Q: What does MS1 give for C2H5N11O2 (P-1) (at 1.5 GPa)?
A: The calculated smallest direct gap is 2.228 eV.

Q: What does r²SCAN give for Ge4Sn4S2Te5Se (P2/m)?
A: The mean atomic volume is 26.8 A^3/atom.

Q: What does r²SCAN give for PtAuAg$_{2}$ (R$\bar{3}$m, rhombohedral) (-1.2% uniaxial strain along [0001])?
A: The mean transverse normal strain is 0.378 %.

Task: estimate the rMS-RPBEl result for C$_{5}$H$_{5}$NO$_{3}$S (P2$_{1}$/c, monoclinic) (at 3 GPa) (remark: doubtful).
Answer: harmonic average of the effective mass of holes over crystal directions 8.332 m0

Task: estimate the BEEF-vdW result for CoAu5In2Bi2 (P3m1) (at 1 GPa).
Answer: mean atomic volume 23.0 A^3/atom

Q: What does MACE-MPA-0 (machine-learned potential) give for HfTa$_{2}$Fe$_{3}$ (P4/mmm, tetragonal)?
A: The lowest Γ-point phonon frequency excluding acoustic modes (imaginary reported as negative) is 69.88 cm-1.

Q: What does evGW0@r2SCAN give for C$_{2}$H$_{18}$CdN$_{2}$O$_{12}$S$_{2}$ (P$\bar{1}$, triclinic) (at 1 GPa)?
A: The calculated smallest direct gap is 8.482 eV.

Q: What does r²SCAN give for Pd$_{3}$P$_{2}$O$_{8}$ (P$\bar{1}$, triclinic)?
A: The mean atomic volume is 13.7 A^3/atom.

Task: estimate the EV93 result for InGa$_{3}$P$_{3}$As (R3m, rhombohedral).
Answer: calculated band gap 0.80 eV

Q: What does HSE give for GaSe$_{2}$ (P1, triclinic)?
A: The calculated smallest direct gap is 1.510 eV.

Task: estimate the DFT-LDA result for Au3AsSeS2 (Cm).
Answer: formation energy per atom 0.03 eV atom⁻¹

Q: What does r2SCAN+D3(BJ) give for XeC$_{2}$O$_{4}$F$_{2}$ (C2/m, monoclinic)?
A: The mean atomic volume is 16.2 A^3/atom.

Q: What does GGA-PBEsol give for KFeF$_{6}$ (R$\bar{3}$, rhombohedral)?
A: The highest spin magnetic moment among all atomic sites is 2.354 μB and the median optical excitation energy is 4.863 eV.

Task: estimate the MACE-MPA-0 (machine-learned potential) result for VPdCoNi (Pmmm, orthorhombic).
Answer: formation energy per atom -0.12 eV atom⁻¹

Q: What does MACE-MPA-0 (machine-learned potential) give for CsK2Ag3C6 (C2/m) (remark: without LO-TO splitting)?
A: The ω$_{max}$(Γ) is 1918 cm-1.

Q: What does GGA-PBEsol give for Nb$_{4}$W$_{2}$Mo$_{3}$ (P$\bar{3}$m1, trigonal) (remark: doubtful)?
A: The density of states within about 0.2 eV of the Fermi energy is 0.554 states/eV per atom.